| Compound | Space group | Functional | Result |
|---|---|---|---|
| BiCo6Sc12 | Im-3, #204 | r2SCAN meta-GGA | 6p-projected electron count per Bi site in the occupied bands 4.1; E_F-referenced center of mass of the occupied Bi 6p partial DOS -3.29 eV |
| Ba2Ag4GaSn3 | P-4m2 | r2SCAN meta-GGA | 5p-projected electron count per Ba site in the occupied bands 6.0; E_F-referenced center of mass of the occupied Ba 5p partial DOS -13.58 eV; 4d-projected electron count per Ag site in the occupied bands 9.8; E_F-referenced center of mass of the occupied Ag 4d partial DOS -4.99 eV; 4s-projected electron count per Ga site in the occupied bands 1.6; E_F-referenced center of mass of the occupied Ga 4s partial DOS -5.65 eV |
| CrFeF6 | R-3, #148 | r²SCAN+U | 3d-projected electron count per Fe site in the occupied bands 5.5; centroid of the occupied Fe 3d PDOS (E_VBM = 0) -6.30 eV; 3d-projected electron count per Cr site in the occupied bands 3.8; centroid of the occupied Cr 3d PDOS (E_VBM = 0) -2.00 eV; 2p-projected electron count per F site in the occupied bands 5.6; centroid of the occupied F 2p PDOS (E_VBM = 0) -3.60 eV |
| Li4FeSbO6 | C2 | r²SCAN+U | 3d-projected electron count per Fe site in the occupied bands 5.7; centroid of the occupied Fe 3d PDOS (E_VBM = 0) -5.57 eV; 5s-projected electron count per Sb site in the occupied bands 0.7; centroid of the occupied Sb 5s PDOS (E_VBM = 0) -7.86 eV; 5p-projected electron count per Sb site in the occupied bands 1.1; centroid of the occupied Sb 5p PDOS (E_VBM = 0) -4.66 eV |
| U2CmO6 | Cc | r²SCAN+U | number of electrons in occupied 5f states per curium atom 7.1; centroid of the occupied Cm 5f PDOS (VBM set to zero) -2.25 eV; 2p-projected electron count per O site in the occupied bands 4.7; centroid of the occupied O 2p PDOS (E_VBM = 0) -4.31 eV |
| GaCuBrCl3 | P1, #1 | r²SCAN+rVV10 | 3d-projected electron count per Cu site in the occupied bands 9.8; centroid of the occupied Cu 3d PDOS (E_VBM = 0) -0.42 eV; 4s-projected electron count per Ga site in the occupied bands 0.9; centroid of the occupied Ga 4s PDOS (E_VBM = 0) -9.41 eV; 4p-projected electron count per Ga site in the occupied bands 1.5; 4p-projected electron count per Br site in the occupied bands 5.3 |
| Ba2As | Fm-3m, #225 | r²SCAN+rVV10 | 5p-projected electron count per Ba site in the occupied bands 6.0; E_F-referenced center of mass of the occupied Ba 5p partial DOS -14.71 eV; 4s-projected electron count per As site in the occupied bands 1.8; E_F-referenced center of mass of the occupied As 4s partial DOS -10.34 eV; 4p-projected electron count per As site in the occupied bands 4.9; E_F-referenced center of mass of the occupied As 4p partial DOS -2.47 eV |
| Zn5PdY6 | Immm, #71 | r2SCAN meta-GGA | 4d-projected electron count per Y site in the occupied bands 2.4; E_F-referenced center of mass of the occupied Y 4d partial DOS -1.85 eV; 4d-projected electron count per Pd site in the occupied bands 9.3; E_F-referenced center of mass of the occupied Pd 4d partial DOS -3.38 eV; 3d-projected electron count per Zn site in the occupied bands 9.9; E_F-referenced center of mass of the occupied Zn 3d partial DOS -7.24 eV |